Computed values

monoclinic HfO<sub>2</sub>, N-vacancy pair (N<sub>O</sub>–V<sub>O</sub>), on O bonded to 3 Hf at 2.08 Å on average and O bonded to 3 Hf at 2.08 Å on average, magnetization 0 μB per cell at charge +3 and 1 μB per cell at charge +2, not the lowest-energy form at charge +3 by DFT-HSE06 (remark: a lower electronic state was found; one charge is never the lowest (negative U); the carrier changes its orbital on the way; one vibration describes it poorly; the host also self-traps holes; such barriers missed their lab check, and real ones can be far lower) → hole capture barrier E<sub>b</sub> (classical, CCD, initial charge state q = +2) 0.31 eV, E<sub>b</sub> (Marcus), hole capture, q = +2 0.22 eV